- monoclinic Cs6Au2HCl3 (C2/m, No. 12): r2SCAN r2SCAN gap without the coupling 2.78 eV
- LiCeF5 (I41/a): r2SCAN elastic constant (C11) 79.2 GPa, elastic constant (C12) 52.5 GPa, elastic constant (C13) 38.7 GPa, elastic constant (C33) 92.7 GPa, elastic constant (C44) 45.6 GPa, elastic constant (C66) 54.4 GPa
- tetragonal MgIn4Sn4 (I4/mmm, No. 139): r2SCAN reflectance (450 nm) 87 %, reflectance (550 nm) 85 %, reflectance (633 nm) 85 %, reflectance (650 nm) 85 %
- Sr2Pt4In3 (Cmce): r2SCAN reflectance (450 nm) 48 %, reflectance (550 nm) 53 %, reflectance (633 nm) 61 %, reflectance (650 nm) 62 %